We ran r²SCAN+SOC on a substitutional niobium impurity at the tungsten site (NbW) in α-WP2 (1 of 12 replaced) and found that its DOS near EF (about ±0.4 eV) is 0.320 states/eV per atom.

We ran CAM-B3LYP on InGa5PAs5 (P2) and found that its calculated maximum bandgap in the neighbourhood of the Fermi energy is 3.548 eV and its calculated E_LUMO − E_HOMO is 3.548 eV.